Calculated properties

- RhGeSe (space group P21): r²SCAN shifted to the HSE06 gap long-wavelength refractive index 4.59, optical dielectric constant 21.1, refractive index at a wavelength of 589 nm 4.83, birefringence in the long-wavelength limit 0.211, birefringence value (Δn) at λ = 589 nm 0.780, E_onset (direct absorption, α = 1/μm) 1.00 eV
- CsRbSrI4 (space group I4mm): r²SCAN+rVV10 conduction-band density-of-states effective mass 0.46 mₑ, effective density of states for electrons at T = 300 K 7.8e+18 per cm³, energy separation to the next conduction band 0.01 eV, effective hole mass 2.8 mₑ, hole DOS effective mass 4.0 mₑ, hole effective density of states (Nv) at 300 K 2e+20 per cm³
- Cs2ZnPdCl6 (space group I4/mmm): r²SCAN+rVV10 Zn quadrupolar coupling magnitude 39.7 MHz, Zn NQR frequency ν_NQR (highest line) 11.9 MHz
- Ti8Si2Sb (space group C2/m): r2SCAN n(Sb 5p) per atom summed over filled states 3.8, E_F-referenced center of mass of the occupied Sb 5p partial DOS -4.05 eV
- Ba3Si5 (space group Cmcm): r2SCAN E_form -0.48 eV/atom
- RbMgZnBr5 (space group C2/c): HSE06 computed E_g 4.73 eV
- perovskite potassium nickel trifluoride (space group Pm-3m): r²SCAN+U shifted to the HSE06 gap long-wavelength refractive index 1.52, optical dielectric constant 2.30, refractive index at a wavelength of 589 nm 1.53, V-number 68, E_onset (direct absorption, α = 1/μm) 6.76 eV, computed optical absorption onset relative to E_g 0.55 eV [experiment: refractive index 1.477 (at 589 nm), electronic permittivity 2.3 (cubic perovskite)]
- Mn5Te8 (space group P-3m1): r²SCAN+rVV10 Mn 3d partial density of states at the Fermi level per eV per Mn atom 0.18, Te 5s partial density of states at the Fermi level per eV per Te atom 0.008, Te 5p partial density of states at the Fermi level per eV per Te atom 0.45
- Sc2PtGe2 (space group C2/m): r2SCAN E_form -1.02 eV/atom
- In3Ga3Sn (space group R-3): r2SCAN unscreened plasma frequency 6.24 eV, √⟨v_F²⟩ 10.0 ×10⁵ m/s, ρλ 13.5 ×10⁻¹⁶ Ω m², smallest principal plasma frequency 5.45 eV, plasma frequency along the direction where it is highest 6.59 eV, resistivity × MFP along the best axis 12.3 ×10⁻¹⁶ Ω m²
- potassium europium double molybdate (space group P-1), recoil-free γ-ray resonance absorption by europium-151: r2SCAN δ_IS (Eu, rel. to EuF3) 1.3 mm/s
- La3Ag5 (space group Fdd2): r2SCAN DOS(E_F) 0.74 per eV per atom
- CuCrTaO6 (space group P42nm): HSE06 computed smallest direct gap 1.39 eV, bandgap calculated with spin–orbit coupling (SOC) 1.39 eV
- MnIn2Br4 (space group Fddd): HSE06 largest magnitude of the magnetisation integrated over one Mn-centred atomic sphere 4.41 μB
- RbLi2PuBr6 (space group R3): HSE06 computed smallest direct gap 3.45 eV
- BaV3O8 (space group P21/m): r²SCAN+U largest sphere-integrated spin magnetic moment 0.68 μB
- BaSmCuO2(BO3) (space group P4bm): r²SCAN+U (remark: 4f levels left out) E_hull 0.0 meV per atom, crystallographic density D_x 6.53 g cm⁻³, total magnetization excluding 4f moments 0.00 μB per formula unit
- MnAu8In2 (space group Immm): r2SCAN modulus of rigidity 19.2 GPa, Young's modulus E 54.7 GPa, Poisson's ratio σ 0.42, crystallographic density D_x 14.9 g cm⁻³, incompressibility K 118 GPa, universal anisotropy 0.77
- Tb4ZrAl15 (space group R-3m): r2SCAN average Bader volume of Tb 17.4 Å3, average Bader volume of Zr 17.3 Å3, average Bader volume of Al 19.2 Å3
- Rb2CoTiS4 (space group Fddd): r²SCAN+rVV10 electron effective mass along [100] 0.76 mₑ
- Ag3UCl8 (space group C222): r²SCAN+U largest sphere-integrated spin magnetic moment 1.12 μB
- La2PdPtZn4 (space group Amm2): r2SCAN n(La 5d) per atom summed over filled states 2.7, E_F-referenced center of mass of the occupied La 5d partial DOS -2.55 eV, n(La 4f) per atom summed over filled states 0.2, E_F-referenced center of mass of the occupied La 4f partial DOS -1.86 eV, n(Pd 4d) per atom summed over filled states 9.4, E_F-referenced center of mass of the occupied Pd 4d partial DOS -3.45 eV
- La6YAg5 (space group Cmmm): r2SCAN La 5d partial density of states at the Fermi level per eV per La atom 1.03, La 4f partial density of states at the Fermi level per eV per La atom 0.10, Y 4d partial density of states at the Fermi level per eV per Y atom 0.86, Ag 4d partial density of states at the Fermi level per eV per Ag atom 0.071
- Na14Fe2O9 (space group P-1): r²SCAN+U computed E_g 0.27 eV